Formula & Symmetry & Theory & Result \\
\hline
Ta$_{4}$NbRh & Cmmm & r²SCAN & Fermi-level density of states g(E$_{F}$) in the presence of SOC 0.51 per eV per atom; SOC-corrected cohesive energy 7.19 eV atom⁻¹ \\
Li$_{3}$Pa$_{2}$ZrSe$_{6}$ & C2/m & r²SCAN & Fermi-level density of states g(E$_{F}$) in the presence of SOC 0.46 per eV per atom \\
Au8In2Sn & Immm & r²SCAN & Fermi-level density of states g(E$_{F}$) in the presence of SOC 0.29 per eV per atom \\
PtAuZn2 & I4/mmm & r²SCAN & Fermi-level density of states g(E$_{F}$) in the presence of SOC 0.31 per eV per atom \\
Ba$_{6}$PI$_{3}$Br$_{2}$ & C2/m & r2SCAN+rVV10 & Fermi-level density of states g(E$_{F}$) in the presence of SOC 0.50 per eV per atom \\
Ca$_{2}$IrCuAl & Imm2 & r²SCAN & Fermi-level density of states g(E$_{F}$) in the presence of SOC 0.42 per eV per atom; SOC-corrected cohesive energy 4.08 eV atom⁻¹ \\
Sb$_{2}$Se & C2/m & r2SCAN+rVV10 & Fermi-level density of states g(E$_{F}$) in the presence of SOC 0.32 per eV per atom \\
NpRh$_{2}$Ge$_{2}$ & I4/mmm & r²SCAN & Fermi-level density of states g(E$_{F}$) in the presence of SOC 0.47 per eV per atom \\
Y2AgAu3Al4 & P-4m2 & r²SCAN & Fermi-level density of states g(E$_{F}$) in the presence of SOC 0.41 per eV per atom \\
MnPt8Zn2 & C2/m & r²SCAN & Fermi-level density of states g(E$_{F}$) in the presence of SOC 0.62 per eV per atom; SOC-corrected cohesive energy 4.68 eV atom⁻¹ \\
MnRuIr3 & C2/m & r²SCAN & Fermi-level density of states g(E$_{F}$) in the presence of SOC 0.84 per eV per atom; SOC-corrected cohesive energy 5.87 eV atom⁻¹ \\
Li$_{4}$TlInBi$_{2}$ & P4/mmm & r²SCAN & Fermi-level density of states g(E$_{F}$) in the presence of SOC 0.03 per eV per atom \\
ZrTa$_{2}$N$_{4}$ & Cmcm & r²SCAN & Fermi-level density of states g(E$_{F}$) in the presence of SOC 0.43 per eV per atom; SOC-corrected cohesive energy 7.12 eV atom⁻¹ \\
La2Pd4SnP3 & P-4m2 & r²SCAN & Fermi-level density of states g(E$_{F}$) in the presence of SOC 0.40 per eV per atom \\
LaPtAl$_{2}$Si & I4mm & r²SCAN & Fermi-level density of states g(E$_{F}$) in the presence of SOC 0.26 per eV per atom; SOC-corrected cohesive energy 5.20 eV atom⁻¹ \\
Ta2WMn & Pmma & r²SCAN & Fermi-level density of states g(E$_{F}$) in the presence of SOC 0.50 per eV per atom; SOC-corrected cohesive energy 6.53 eV atom⁻¹ \\
Ca$_{2}$Mg$_{3}$Au$_{2}$Al & Cm & r²SCAN & Fermi-level density of states g(E$_{F}$) in the presence of SOC 0.48 per eV per atom \\
Y$_{2}$CoOs$_{3}$ & R$\bar{3}$m & r²SCAN & Fermi-level density of states g(E$_{F}$) in the presence of SOC 0.66 per eV per atom; SOC-corrected cohesive energy 6.32 eV atom⁻¹ \\
HfZn$_{2}$Si & P4/mmm & r²SCAN & Fermi-level density of states g(E$_{F}$) in the presence of SOC 0.28 per eV per atom; SOC-corrected cohesive energy 3.72 eV atom⁻¹ \\
Ti$_{5}$Ge$_{2}$Bi & I4/mcm & r²SCAN & Fermi-level density of states g(E$_{F}$) in the presence of SOC 0.96 per eV per atom \\
Ba$_{2}$Rh$_{3}$AgSn$_{4}$ & P$\bar{4}$m2 & r²SCAN & Fermi-level density of states g(E$_{F}$) in the presence of SOC 0.65 per eV per atom \\
CsCePdTe$_{3}$ & Cmcm & r2SCAN+rVV10 & Fermi-level density of states g(E$_{F}$) in the presence of SOC 0.60 per eV per atom \\
La$_{10}$Sn$_{3}$Ge$_{3}$ & P$\bar{6}$2m & r²SCAN & Fermi-level density of states g(E$_{F}$) in the presence of SOC 0.68 per eV per atom \\
Ba$_{3}$Au$_{2}$Zn$_{3}$ & Cmcm & r²SCAN & Fermi-level density of states g(E$_{F}$) in the presence of SOC 0.70 per eV per atom \\